Calculated properties

YCrIrO6 (space group P-31c) / r2SCAN+U / principal component of the electric field gradient at the yttrium site: -2.06 ×10²¹ V/m² / EFG asymmetry parameter η at the Y site: 0.00 / principal component of the electric field gradient at the chromium site: 0.52 ×10²¹ V/m² / EFG asymmetry parameter η at the Cr site: 0.00 / magnitude of C_Q(Cr): 1.88 MHz / highest ν_NQR(Cr): 0.939 MHz
Sr3H5Br (space group Cmcm) / r2SCAN / convex hull distance ΔE_hull: 22 meV/atom / cohesion energy: 3.01 eV per atom / mass density: 3.71 g cm⁻³
PdBa (space group Cmcm) / r2SCAN / imaginary part of the interband dielectric function at 3 eV: 12 / imaginary part of the interband dielectric function at 5 eV: 3.7
VCrRh6 (space group P-6m2) / r2SCAN / magnitude of C_Q(Cr): 0.733 MHz / highest ν_NQR(Cr): 0.366 MHz